DFT results

Calculations on GeO2(10-10) (P3_121) grown on HfO2(011) (Pbca) with r²SCAN+rVV10 with HSE06 band edges yield a valence band lineup (film measured from the substrate) of -0.64 eV and a conduction band lineup (film measured from the substrate) of -1.22 eV.
With HSE06 with r²SCAN's spin-orbit shift, we obtain for a PdS2/InSe heterobilayer a calculated band gap of the bottom layer of 2.388 eV and a calculated band gap of the top layer of 2.214 eV.
With r²SCAN+rVV10, we obtain for Ta2Te3(20-1) (C2/m) on an Ir(111) (Fm-3m) substrate a work of separation W_sep of 1.38 J/m^2, a closest atomic contact across the interface of 2.57 Å and a contact potential difference of -0.77 eV.
Calculations on Fm-3m PbSe(100) on P-3m1 BaMg2As2(10-11) with r²SCAN+rVV10 yield a work of separation W_sep of 0.78 J/m^2, a closest atomic contact across the interface of 2.64 Å and an interface dipole Δ of 0.94 eV.
With r²SCAN+rVV10, we obtain for BN(110) (F-43m) on an AlSb(110) (F-43m) substrate a work of separation W_sep of 0.42 J/m^2, a closest atomic contact across the interface of 2.08 Å and an interface dipole Δ of 0.31 eV.
With HSE06+SOC, we obtain for the junction between GaSb and CdTe0.0625Se0.9375 on a (110) ZnTe substrate a valence band lineup (first layer measured from the second layer) of 1.357 eV, a calculated band gap of the first layer of 0.618 eV and a calculated band gap of the second layer of 1.298 eV.
With r²SCAN+rVV10, we obtain for SnSe2(0001) (P-3m1) on a GeSe(100) (Pnma) substrate a work of separation W_sep of 0.32 J/m^2, a closest atomic contact across the interface of 3.29 Å and an interface dipole Δ of 0.65 eV.
Calculations on a V/AlGaSb2(001) Schottky contact with DFT-r2SCAN yield an interfacial energy per unit area (γ_int) of 0.73 J/m^2.